{"formula": "wurtzite InAs", "sg": "P6_3mc", "case": "[1-100] axis strained by +2%, remaining dimensions unchanged", "xc": "PET-OMAD-S (machine-learned potential)", "softest optical mode frequency at q = 0 (negative if unstable) [cm-1]": 39.74}
{"formula": "Ni2Pd", "sg": "P-3m1", "xc": "SevenNet-l3i5 (machine-learned potential)", "softest optical mode frequency at q = 0 (negative if unstable) [cm-1]": 83.71}
{"formula": "purple plague (AuAl2)", "sg": "Fm-3m", "xc": "GGA-PBE", "softest optical mode frequency at q = 0 (negative if unstable) [cm-1]": 220.0}
{"formula": "WMoN2", "sg": "Pmm2", "xc": "PET-MAD-S 1.6 (machine-learned potential)", "softest optical mode frequency at q = 0 (negative if unstable) [cm-1]": 80.96}
{"formula": "SiTeO4", "sg": "Cmmm", "case": "on the lattice of GeTeO4", "xc": "SevenNet-l3i5 (machine-learned potential)", "softest optical mode frequency at q = 0 (negative if unstable) [cm-1]": -221.7}
{"formula": "TiPtAl2", "sg": "Pmn21", "xc": "PET-OMat-S (machine-learned potential)", "softest optical mode frequency at q = 0 (negative if unstable) [cm-1]": 67.64}
{"formula": "BaCl2", "sg": "Pnma", "case": "(001) plane strained biaxially by -1.2%", "xc": "GGA-PBEsol", "softest optical mode frequency at q = 0 (negative if unstable) [cm-1]": 35.15, "average ε_∞": 3.428, "polarization-averaged long-wavelength refractive index": 1.851, "expt.": "unstrained BaCl2 (α, Pnma): refractive index = 1.736"}
{"formula": "InTe", "sg": "P6_3/mmc", "case": "(0001) plane strained biaxially by -1.2%", "xc": "PET-MAD-S 1.6+D3(BJ) (machine-learned potential)", "softest optical mode frequency at q = 0 (negative if unstable) [cm-1]": 16.25}